Relaxed structures from a DFT study of a Ge dangling bond (backed by three O) near the interface of GeO2 on Ge(001)

They can include metastable forms and reference structures, such as a clean host or a free molecule. Learned potentials proposed many of the starting structures, and made any amorphous part.

A reaction's end (FGe124H6O63, net moment 1 μB), relaxed in r2SCAN:
194
Lattice="11.3532 0 0 0 11.3532 0 0.4811 -0.3806 28.5721" pbc="T T T"
O 5.007 4.842 0.124
H 4.38 9.276 0.076
O 5.81 0.576 0.581
O 3.168 2.833 0.828
O 8.585 8.229 0.797
H 11.169 5.454 1.043
Ge 7.226 1.367 1.32
Ge 2.065 7.437 1.307
Ge 9.774 9.474 1.303
Ge 1.98 1.651 1.441
Ge 4.291 4.027 1.526
Ge 3.887 9.174 1.501
Ge 10.219 4.385 1.576
Ge 7.458 7.122 1.677
Ge 0.21 8.4 2.653
Ge 3.065 11.182 2.711
Ge 8.621 11.188 2.652
Ge 0.203 2.747 2.775
Ge 5.93 2.786 2.837
Ge 2.965 5.632 2.768
Ge 5.749 8.363 2.881
Ge 8.748 5.609 3.049
Ge 10.08 1.263 4.097
Ge 4.5 1.258 4.166
Ge 1.569 4.2 4.211
Ge 1.534 9.88 4.153
Ge 7.205 9.868 4.184
Ge 7.269 4.167 4.327
Ge 4.412 6.909 4.294
Ge 10.233 7.058 4.277
Ge 3.036 2.725 5.546
Ge 8.719 2.689 5.611
Ge 2.971 8.424 5.589
Ge 8.692 8.464 5.582
Ge 0.125 11.255 5.597
Ge 5.827 5.544 5.726
Ge 0.212 5.587 5.696
Ge 5.865 11.259 5.669
Ge 1.581 1.332 6.976
Ge 10.114 4.138 7.039
Ge 7.286 7.027 7.02
Ge 4.412 9.822 7.024
Ge 7.296 1.311 7.07
Ge 4.409 4.102 7.08
Ge 1.618 7.006 7.085
Ge 10.081 9.849 7.057
Ge 2.987 -0.094 8.404
Ge 0.193 2.731 8.446
Ge 8.681 5.58 8.419
Ge 5.851 8.417 8.448
Ge 8.688 -0.1 8.504
Ge 5.858 2.711 8.476
Ge 3.02 5.563 8.493
Ge 0.155 8.411 8.459
Ge 7.274 4.177 9.848
Ge 1.598 9.835 9.84
Ge 4.401 1.295 9.855
Ge 10.137 1.32 9.89
Ge 1.587 4.138 9.901
Ge 4.461 6.987 9.888
Ge 10.082 6.978 9.869
Ge 7.248 9.829 9.903
Ge 0.204 -0.128 11.283
Ge 5.782 -0.118 11.291
Ge 3.024 2.714 11.309
Ge 8.713 2.787 11.252
Ge 5.859 5.55 11.302
Ge 11.499 5.563 11.287
Ge 3.027 8.436 11.264
Ge 8.669 8.391 11.305
Ge 7.211 1.392 12.578
Ge 1.593 7.008 12.638
Ge 1.632 1.253 12.726
Ge 4.431 4.15 12.738
Ge 10.109 4.157 12.749
Ge 7.243 6.971 12.734
Ge 10.135 9.808 12.688
Ge 4.389 9.831 12.775
Ge 8.63 -0.039 13.893
Ge 5.862 2.721 14.145
Ge 11.571 2.678 14.089
Ge 2.968 5.597 14.079
Ge 11.59 8.383 14.13
Ge 8.687 5.6 14.165
Ge 5.787 8.366 14.155
Ge 2.997 -0.122 14.28
Ge 7.32 9.857 15.323
Ge 10.067 1.238 15.38
Ge 1.632 4.114 15.487
Ge 4.533 1.26 15.648
Ge 7.27 4.163 15.57
Ge 4.272 7.008 15.612
Ge 10.19 6.957 15.568
Ge 1.56 9.768 15.735
Ge 9.172 8.934 16.578
Ge 10.891 10.756 16.735
Ge 8.953 2.874 16.791
Ge 3.342 3.028 16.902
Ge 11.363 5.255 16.895
Ge 5.641 5.453 16.876
Ge 6.029 11.124 16.907
O 10.117 4.077 17.325
Ge 2.953 8.38 17.279
O 4.492 4.248 17.519
H 6.911 0.616 17.823
H 0.601 5.624 18.234
O 6.375 6.454 18.157
O 8.413 8.804 18.188
O 8.459 2.153 18.338
O 10.788 0.141 18.36
O 2.528 2.435 18.36
Ge 4.695 9.713 18.379
O 2.102 7.417 18.582
O 3.889 11.046 19.225
O 10.685 7.465 19.358
O 6.713 3.907 19.527
O 5.517 8.755 19.638
Ge 6.35 7.22 19.735
Ge 9.201 8.369 19.685
O 1.1 9.721 19.681
Ge 8.219 3.027 19.825
Ge 0.968 7.984 19.808
Ge 11.066 10.77 19.919
Ge 2.581 2.947 20.029
O 9.594 4.029 20.188
O 3.801 4.172 20.256
O 1.079 3.745 20.38
O 7.951 7.437 20.453
O 9.712 9.819 20.531
Ge 5.466 4.41 20.674
Ge 3.937 0.215 20.879
O 5.601 6.137 20.902
O 11.486 0.711 20.97
O 2.834 1.552 21.047
O 5.575 0.707 21.232
O 8.008 1.923 21.16
Ge 10.948 3.885 21.281
O 1.278 7.566 21.479
O 3.5 10.223 21.891
Ge 6.51 1.915 22.072
O 5.825 3.529 22.14
O 10.913 5.41 22.086
O 10.708 2.744 22.567
O 5.691 8.405 22.576
Ge 11.207 1.079 22.659
Ge 0.442 6.718 22.777
O 10.045 -0.049 23.247
Ge 4.423 9.491 23.174
O 3.378 2.827 23.584
O 10.454 7.555 23.588
O 1.267 0.96 23.692
O 6.818 1.548 23.719
O 7.72 6.424 23.707
Ge 6.125 7.174 23.774
O 1.701 6.241 23.907
H 3.96 3.471 24.006
O 4.685 6.133 23.958
O 3.219 8.61 24.087
O 5.017 10.793 24.173
Ge 3.197 6.926 24.544
Ge 6.551 0.114 24.648
Ge 2.096 2.208 24.585
Ge 9.253 6.744 24.603
O 7.92 10.38 24.636
Ge 9.565 -0.3 24.941
O 0.979 3.515 24.898
F 9.075 2.124 24.951
O 10.082 5.285 25.135
O 6.032 8.228 25.183
O 10.522 9.664 25.509
H 9.555 2.478 25.724
O 2.811 1.499 26.015
Ge 11.297 4.366 25.988
O 8.739 7.629 26.039
O 6.392 0.694 26.295
O 3.118 6.707 26.282
Ge 7.098 8.023 26.536
O 1.717 10.164 26.498
O 10.372 3.071 26.811
Ge 11.54 9.412 26.883
O 0.481 7.696 26.969
Ge 2.658 0.143 27.088
O 0.928 5.086 27.24
O 6.394 6.622 27.303
Ge 1.796 6.626 27.454
O 6.913 9.465 27.509
O 4.196 10.775 27.514
Ge 5.939 10.946 27.557
O 8.131 4.375 27.69
Ge 9.367 3.271 28.281
O 10.8 9.913 28.397
O 1.774 0.667 28.508
O 8.634 1.684 28.542
Ge 6.946 5.432 28.464

A reaction's end (FGe124H6O63, net moment 1 μB), relaxed in r2SCAN:
194
Lattice="11.3532 0 0 0 11.3532 0 0.4811 -0.3806 28.5721" pbc="T T T"
O 5.008 4.823 0.123
H 4.36 9.296 0.078
O 5.797 0.566 0.569
O 3.162 2.826 0.83
O 8.579 8.227 0.794
H 11.146 5.428 1.023
Ge 7.21 1.365 1.317
Ge 2.044 7.446 1.294
Ge 9.757 9.478 1.314
Ge 1.981 1.644 1.457
Ge 4.28 4.025 1.527
Ge 10.181 4.364 1.547
Ge 3.873 9.176 1.504
Ge 7.455 7.111 1.668
Ge 0.199 8.403 2.656
Ge 3.062 11.181 2.729
Ge 8.601 11.189 2.657
Ge 0.183 2.75 2.76
Ge 5.917 2.783 2.839
Ge 2.946 5.636 2.755
Ge 5.741 8.355 2.87
Ge 8.748 5.601 3.042
Ge 10.074 1.261 4.093
Ge 4.497 1.257 4.177
Ge 1.556 4.196 4.199
Ge 1.525 9.878 4.158
Ge 7.193 9.858 4.183
Ge 7.263 4.166 4.322
Ge 4.401 6.905 4.286
Ge 10.224 7.053 4.275
Ge 3.025 2.727 5.544
Ge 8.713 2.687 5.607
Ge 2.964 8.419 5.588
Ge 8.684 8.46 5.581
Ge 0.115 11.255 5.597
Ge 5.817 5.542 5.72
Ge 0.206 5.583 5.691
Ge 5.861 11.253 5.673
Ge 1.573 1.332 6.974
Ge 10.107 4.137 7.036
Ge 7.277 7.025 7.016
Ge 4.404 9.819 7.025
Ge 7.294 1.308 7.069
Ge 4.401 4.101 7.077
Ge 1.612 7.002 7.082
Ge 10.073 9.847 7.056
Ge 2.981 -0.094 8.401
Ge 0.185 2.731 8.445
Ge 8.674 5.579 8.415
Ge 5.845 8.415 8.448
Ge 8.684 -0.1 8.505
Ge 5.853 2.71 8.472
Ge 3.015 5.562 8.492
Ge 0.15 8.409 8.455
Ge 7.268 4.176 9.845
Ge 1.593 9.833 9.838
Ge 4.396 1.295 9.852
Ge 10.132 1.32 9.891
Ge 1.581 4.137 9.899
Ge 4.455 6.986 9.889
Ge 10.077 6.976 9.865
Ge 7.242 9.829 9.901
Ge 0.202 -0.128 11.28
Ge 5.777 -0.118 11.289
Ge 3.021 2.715 11.307
Ge 8.706 2.789 11.252
Ge 5.855 5.548 11.302
Ge 11.496 5.564 11.285
Ge 3.023 8.436 11.264
Ge 8.665 8.39 11.301
Ge 7.202 1.396 12.577
Ge 1.59 7.005 12.639
Ge 1.631 1.253 12.723
Ge 4.426 4.15 12.739
Ge 10.105 4.16 12.748
Ge 7.24 6.969 12.731
Ge 10.133 9.807 12.682
Ge 4.386 9.832 12.775
Ge 8.628 -0.037 13.881
Ge 11.574 2.683 14.083
Ge 2.968 5.6 14.085
Ge 11.586 8.382 14.126
Ge 5.851 2.721 14.152
Ge 8.683 5.602 14.165
Ge 5.785 8.364 14.152
Ge 2.996 -0.121 14.281
Ge 7.321 9.859 15.309
Ge 10.068 1.24 15.363
Ge 1.632 4.115 15.492
Ge 7.263 4.166 15.569
Ge 4.276 7.011 15.621
Ge 10.187 6.961 15.568
Ge 4.524 1.26 15.663
Ge 1.561 9.765 15.728
Ge 9.171 8.942 16.57
Ge 10.895 10.76 16.717
Ge 8.952 2.874 16.771
Ge 3.334 3.033 16.924
Ge 11.36 5.258 16.894
Ge 5.643 5.455 16.891
Ge 6.034 11.119 16.901
O 10.105 4.084 17.314
Ge 2.953 8.384 17.284
O 4.498 4.245 17.531
H 6.916 0.607 17.82
H 0.59 5.615 18.24
O 6.376 6.441 18.185
O 8.403 8.826 18.179
O 10.819 0.158 18.34
O 8.471 2.146 18.32
O 2.503 2.486 18.394
Ge 4.707 9.71 18.381
O 2.103 7.411 18.585
O 3.95 11.08 19.22
O 10.679 7.487 19.335
O 6.763 3.909 19.553
Ge 9.202 8.399 19.669
O 5.506 8.742 19.65
O 1.121 9.722 19.676
Ge 8.266 3.014 19.812
Ge 6.361 7.219 19.757
Ge 0.963 7.985 19.8
Ge 11.096 10.786 19.895
Ge 2.621 2.966 20.069
O 9.66 3.993 20.171
O 3.866 4.167 20.285
O 1.15 3.777 20.515
O 7.965 7.469 20.457
O 9.731 9.849 20.507
Ge 5.527 4.4 20.714
Ge 3.983 0.22 20.883
O 11.544 0.732 20.937
O 5.659 6.126 20.948
O 2.889 1.56 21.064
O 8.06 1.896 21.136
O 5.62 0.68 21.291
Ge 10.966 3.879 21.323
O 1.239 7.561 21.475
O 3.513 10.215 21.86
Ge 6.588 1.891 22.084
O 10.874 5.4 22.133
O 5.894 3.501 22.172
Ge 11.268 1.074 22.627
O 10.681 2.71 22.585
O 5.697 8.4 22.575
Ge 0.412 6.724 22.788
O 10.109 -0.117 23.13
Ge 4.429 9.493 23.153
O 3.391 2.818 23.605
O 10.422 7.564 23.598
O 1.287 0.952 23.697
O 7.016 1.487 23.708
O 7.695 6.399 23.713
Ge 6.107 7.163 23.775
O 1.683 6.27 23.908
H 3.908 3.532 23.999
O 4.654 6.14 23.953
O 3.217 8.635 24.07
O 5.033 10.823 24.117
Ge 3.179 6.956 24.545
O 7.892 10.257 24.526
Ge 6.576 0.078 24.623
Ge 2.096 2.216 24.606
Ge 9.233 6.712 24.606
Ge 9.521 10.867 24.714
O 0.993 3.535 24.886
O 10.068 5.261 25.117
O 6.009 8.215 25.188
O 10.513 9.75 25.546
F 9.377 0.985 25.581
O 2.831 1.492 26.019
Ge 11.271 4.331 25.995
O 8.729 7.638 26.019
O 6.446 0.639 26.268
O 3.1 6.773 26.283
Ge 7.084 7.997 26.535
O 1.742 10.129 26.502
H 11.483 0.985 26.665
O 10.439 3.062 26.86
Ge 11.539 9.456 26.913
O 11.789 7.732 26.96
Ge 2.669 0.13 27.083
O 0.926 5.121 27.198
O 6.389 6.593 27.293
Ge 1.759 6.659 27.435
O 6.925 9.442 27.505
O 4.217 10.753 27.453
Ge 5.954 10.923 27.547
O 8.121 4.355 27.657
Ge 9.357 3.235 28.231
O 10.781 9.941 28.415
O 1.81 0.607 28.53
O 8.613 1.661 28.538
Ge 6.952 5.405 28.455

A reaction's end (FGe124H6O63, net moment 1 μB), relaxed in r2SCAN:
194
Lattice="11.3532 0 0 0 11.3532 0 0.4811 -0.3806 28.5721" pbc="T T T"
O 5.023 4.82 0.119
H 4.364 9.272 0.062
O 5.809 0.567 0.574
O 3.171 2.837 0.828
O 8.583 8.23 0.795
H 11.145 5.439 1.013
Ge 7.221 1.36 1.316
Ge 2.045 7.434 1.293
Ge 9.769 9.477 1.308
Ge 1.983 1.647 1.423
Ge 4.293 4.027 1.527
Ge 3.873 9.167 1.487
Ge 10.198 4.374 1.56
Ge 7.457 7.12 1.668
Ge 0.203 8.398 2.654
Ge 3.06 11.177 2.7
Ge 8.615 11.186 2.655
Ge 0.198 2.741 2.756
Ge 5.927 2.781 2.836
Ge 2.956 5.635 2.756
Ge 5.74 8.359 2.867
Ge 8.743 5.605 3.042
Ge 10.078 1.263 4.092
Ge 1.53 9.88 4.148
Ge 4.494 1.252 4.16
Ge 1.562 4.196 4.197
Ge 7.195 9.862 4.178
Ge 7.266 4.164 4.324
Ge 4.405 6.908 4.286
Ge 10.227 7.054 4.273
Ge 3.029 2.723 5.538
Ge 8.718 2.688 5.607
Ge 2.967 8.423 5.585
Ge 8.685 8.461 5.577
Ge 0.121 11.254 5.592
Ge 5.82 5.543 5.719
Ge 0.209 5.583 5.688
Ge 5.859 11.255 5.665
Ge 1.578 1.33 6.972
Ge 10.112 4.137 7.036
Ge 7.28 7.025 7.016
Ge 4.408 9.819 7.023
Ge 7.293 1.308 7.064
Ge 4.403 4.099 7.073
Ge 1.615 7.003 7.079
Ge 10.076 9.847 7.051
Ge 2.985 -0.094 8.401
Ge 0.19 2.729 8.444
Ge 8.678 5.579 8.415
Ge 5.848 8.415 8.447
Ge 8.685 -0.102 8.5
Ge 5.855 2.709 8.47
Ge 3.017 5.562 8.488
Ge 0.152 8.408 8.453
Ge 7.271 4.175 9.844
Ge 1.596 9.833 9.836
Ge 4.4 1.295 9.852
Ge 10.134 1.319 9.888
Ge 1.585 4.137 9.899
Ge 4.458 6.985 9.886
Ge 10.08 6.976 9.866
Ge 7.246 9.828 9.9
Ge 0.205 -0.129 11.279
Ge 5.78 -0.119 11.289
Ge 3.024 2.715 11.308
Ge 8.709 2.787 11.25
Ge 5.857 5.547 11.3
Ge 11.499 5.563 11.285
Ge 3.025 8.435 11.263
Ge 8.668 8.39 11.302
Ge 7.207 1.393 12.578
Ge 1.593 7.005 12.64
Ge 1.633 1.252 12.723
Ge 4.43 4.149 12.74
Ge 10.108 4.157 12.747
Ge 7.242 6.968 12.731
Ge 10.136 9.807 12.683
Ge 4.388 9.83 12.775
Ge 8.632 -0.039 13.885
Ge 11.574 2.68 14.085
Ge 2.971 5.599 14.085
Ge 11.589 8.382 14.129
Ge 5.857 2.719 14.151
Ge 8.686 5.599 14.165
Ge 5.787 8.363 14.153
Ge 2.998 -0.122 14.28
Ge 7.325 9.855 15.312
Ge 10.07 1.238 15.371
Ge 1.635 4.112 15.49
Ge 7.268 4.164 15.571
Ge 4.277 7.011 15.623
Ge 10.19 6.957 15.568
Ge 4.529 1.257 15.659
Ge 1.563 9.768 15.733
Ge 9.173 8.935 16.576
Ge 10.892 10.756 16.726
Ge 8.956 2.874 16.782
Ge 3.339 3.03 16.918
Ge 11.365 5.256 16.895
Ge 5.645 5.452 16.888
Ge 6.039 11.118 16.901
O 10.115 4.079 17.321
Ge 2.957 8.391 17.289
O 4.497 4.245 17.527
H 6.923 0.611 17.814
H 0.599 5.627 18.236
O 6.382 6.433 18.182
O 8.409 8.818 18.186
O 8.47 2.143 18.327
O 10.797 0.147 18.35
O 2.51 2.475 18.384
Ge 4.716 9.71 18.385
O 2.104 7.431 18.596
O 3.961 11.078 19.226
O 10.688 7.491 19.348
O 6.752 3.895 19.554
O 5.515 8.736 19.648
Ge 9.201 8.389 19.681
O 1.108 9.741 19.702
Ge 8.256 3.006 19.823
Ge 6.361 7.209 19.755
Ge 0.967 8.003 19.815
Ge 11.068 10.789 19.914
Ge 2.613 2.958 20.06
O 9.643 3.992 20.179
O 3.858 4.157 20.286
O 1.132 3.765 20.477
O 7.965 7.449 20.458
O 9.714 9.839 20.529
Ge 5.518 4.391 20.717
Ge 3.975 0.217 20.891
O 5.648 6.12 20.943
O 11.465 0.744 20.957
O 2.871 1.55 21.053
O 8.05 1.889 21.149
O 5.606 0.683 21.313
Ge 10.964 3.881 21.316
O 1.258 7.574 21.487
O 3.506 10.204 21.858
Ge 6.581 1.891 22.103
O 10.884 5.418 22.098
O 5.897 3.506 22.179
O 10.693 2.744 22.605
O 5.684 8.394 22.572
Ge 11.249 1.091 22.659
Ge 0.419 6.725 22.782
Ge 4.416 9.486 23.157
O 10.076 -0.011 23.28
O 1.372 0.973 23.581
O 3.392 2.89 23.609
O 10.433 7.56 23.599
O 6.989 1.492 23.733
O 7.697 6.41 23.706
Ge 6.104 7.163 23.772
O 1.676 6.248 23.913
O 4.657 6.131 23.961
H 3.941 3.546 24.055
O 3.208 8.617 24.073
O 5.018 10.812 24.124
Ge 3.175 6.938 24.546
Ge 6.569 0.057 24.627
Ge 2.122 2.192 24.579
Ge 9.23 6.733 24.599
O 7.906 10.276 24.583
Ge 9.517 -0.319 24.937
O 0.971 3.472 24.907
O 10.049 5.255 25.103
O 6.006 8.219 25.181
O 10.489 9.7 25.543
O 2.897 1.438 25.953
Ge 11.273 4.354 25.956
O 8.721 7.609 26.038
F 11.377 0.954 26.217
O 6.43 0.648 26.271
O 3.083 6.734 26.283
H 10.943 1.8 26.531
Ge 7.079 8.01 26.53
O 1.771 10.068 26.555
O 10.378 3.055 26.815
Ge 11.529 9.441 26.898
O 11.772 7.71 26.977
Ge 2.649 0.126 27.064
O 0.893 5.1 27.202
O 6.374 6.609 27.294
Ge 1.745 6.646 27.438
O 6.907 9.448 27.508
O 4.199 10.783 27.513
Ge 5.937 10.934 27.551
O 8.132 4.381 27.653
Ge 9.339 3.261 28.262
O 10.795 9.938 28.417
O 1.785 0.689 28.481
O 8.615 1.672 28.524
Ge 6.948 5.427 28.451

A reaction's end (FGe124H6O63, net moment 1 μB), relaxed in r2SCAN:
194
Lattice="11.3532 0 0 0 11.3532 0 0.4811 -0.3806 28.5721" pbc="T T T"
O 5.011 4.812 0.126
H 4.345 9.308 0.083
O 5.783 0.569 0.575
O 3.157 2.821 0.838
O 8.576 8.227 0.798
H 11.14 5.422 1.024
Ge 7.202 1.365 1.318
Ge 2.048 7.443 1.307
Ge 9.754 9.478 1.317
Ge 1.969 1.647 1.47
Ge 4.278 4.02 1.531
Ge 3.87 9.18 1.512
Ge 10.174 4.361 1.551
Ge 7.452 7.11 1.671
Ge 0.197 8.402 2.66
Ge 3.055 11.182 2.737
Ge 8.597 11.19 2.659
Ge 0.177 2.754 2.772
Ge 5.914 2.781 2.846
Ge 2.949 5.633 2.763
Ge 5.74 8.355 2.874
Ge 8.744 5.601 3.046
Ge 10.069 1.261 4.099
Ge 4.494 1.256 4.184
Ge 1.554 4.197 4.209
Ge 1.521 9.877 4.165
Ge 7.191 9.86 4.187
Ge 7.26 4.167 4.328
Ge 4.401 6.906 4.291
Ge 10.221 7.054 4.279
Ge 3.023 2.727 5.551
Ge 8.709 2.687 5.613
Ge 2.962 8.419 5.594
Ge 8.682 8.461 5.585
Ge 0.111 11.255 5.603
Ge 5.816 5.542 5.726
Ge 0.204 5.586 5.697
Ge 5.858 11.253 5.678
Ge 1.57 1.331 6.98
Ge 10.105 4.137 7.041
Ge 7.276 7.025 7.023
Ge 4.403 9.818 7.031
Ge 7.291 1.308 7.075
Ge 4.399 4.101 7.083
Ge 1.61 7.002 7.09
Ge 10.07 9.847 7.062
Ge 2.979 -0.094 8.408
Ge 8.673 5.579 8.422
Ge 8.681 -0.1 8.511
Ge 0.183 2.731 8.451
Ge 5.851 2.71 8.478
Ge 3.013 5.562 8.498
Ge 0.148 8.409 8.462
Ge 5.843 8.415 8.454
Ge 1.592 9.833 9.844
Ge 4.395 1.294 9.858
Ge 10.13 1.32 9.897
Ge 1.58 4.137 9.905
Ge 7.267 4.176 9.852
Ge 4.454 6.985 9.895
Ge 10.076 6.976 9.872
Ge 7.241 9.828 9.907
Ge 0.201 -0.128 11.287
Ge 5.776 -0.118 11.295
Ge 3.019 2.714 11.313
Ge 8.706 2.789 11.258
Ge 5.854 5.548 11.308
Ge 11.495 5.564 11.291
Ge 3.022 8.435 11.27
Ge 8.664 8.39 11.307
Ge 7.202 1.395 12.583
Ge 1.59 7.005 12.646
Ge 1.631 1.252 12.729
Ge 4.424 4.149 12.745
Ge 7.24 6.969 12.737
Ge 10.131 9.806 12.688
Ge 10.105 4.159 12.754
Ge 4.386 9.83 12.781
Ge 8.627 -0.038 13.889
Ge 11.573 2.682 14.089
Ge 2.968 5.599 14.092
Ge 11.586 8.382 14.133
Ge 5.851 2.72 14.156
Ge 8.684 5.602 14.171
Ge 5.786 8.364 14.158
Ge 2.995 -0.123 14.287
Ge 7.321 9.858 15.318
Ge 10.068 1.239 15.371
Ge 1.631 4.113 15.497
Ge 7.262 4.167 15.573
Ge 4.277 7.012 15.627
Ge 10.188 6.96 15.575
Ge 4.525 1.257 15.666
Ge 1.56 9.764 15.736
Ge 9.172 8.942 16.578
Ge 10.896 10.762 16.727
Ge 8.949 2.874 16.776
Ge 3.337 3.03 16.925
Ge 11.359 5.255 16.901
Ge 5.643 5.455 16.896
Ge 6.031 11.116 16.91
O 10.1 4.086 17.319
Ge 2.951 8.38 17.292
O 4.5 4.241 17.532
H 6.912 0.606 17.829
H 0.59 5.606 18.248
O 6.374 6.436 18.195
O 8.406 8.823 18.188
O 8.468 2.147 18.324
O 10.824 0.156 18.352
O 2.514 2.476 18.397
Ge 4.702 9.709 18.393
O 2.104 7.393 18.584
O 3.951 11.079 19.237
O 10.677 7.47 19.339
O 6.761 3.909 19.561
Ge 9.206 8.391 19.676
O 5.504 8.739 19.659
O 1.125 9.7 19.659
Ge 8.264 3.014 19.817
Ge 6.361 7.218 19.766
Ge 0.963 7.965 19.799
Ge 11.109 10.771 19.9
Ge 2.625 2.97 20.068
O 9.659 3.991 20.178
O 3.859 4.184 20.28
O 1.143 3.768 20.499
O 7.965 7.468 20.466
O 9.744 9.837 20.515
Ge 5.521 4.401 20.718
Ge 3.987 0.224 20.898
O 11.585 0.698 20.951
O 5.662 6.126 20.961
O 2.908 1.576 21.077
O 8.053 1.884 21.131
O 5.626 0.66 21.32
Ge 10.968 3.869 21.326
O 1.236 7.553 21.478
O 3.502 10.228 21.883
Ge 6.59 1.889 22.092
O 10.888 5.382 22.15
O 5.867 3.486 22.171
Ge 11.288 1.053 22.635
O 10.693 2.686 22.576
O 5.69 8.414 22.582
Ge 0.412 6.719 22.795
O 10.126 -0.135 23.136
H 8.435 3.964 23.161
Ge 4.425 9.507 23.17
O 3.395 2.827 23.624
O 10.415 7.557 23.596
O 1.297 0.956 23.721
O 7.027 1.494 23.717
O 7.691 6.415 23.717
Ge 6.102 7.173 23.777
O 1.682 6.283 23.922
H 3.899 3.556 24.005
O 4.65 6.147 23.952
O 3.218 8.646 24.091
O 5.037 10.831 24.136
O 7.904 10.277 24.547
Ge 6.582 0.089 24.635
Ge 2.088 2.24 24.617
Ge 9.228 6.718 24.616
Ge 3.18 6.963 24.555
Ge 9.545 10.853 24.725
O 0.978 3.558 24.872
O 10.062 5.272 25.142
O 6.002 8.22 25.194
O 10.497 9.694 25.547
F 9.511 0.956 25.623
Ge 11.27 4.335 26.008
O 8.716 7.633 26.033
O 2.786 1.551 26.064
O 6.45 0.647 26.281
O 3.116 6.771 26.293
Ge 7.071 7.996 26.545
O 1.678 10.226 26.461
O 10.455 3.059 26.874
Ge 11.535 9.456 26.916
O 0.474 7.744 26.977
Ge 2.654 0.163 27.096
O 0.936 5.122 27.204
O 6.377 6.592 27.303
Ge 1.78 6.652 27.45
O 4.199 10.766 27.441
O 6.904 9.443 27.512
Ge 5.94 10.928 27.551
O 8.125 4.357 27.659
Ge 9.358 3.229 28.231
O 10.775 9.94 28.416
O 1.789 0.612 28.546
O 8.6 1.661 28.536
Ge 6.951 5.4 28.457
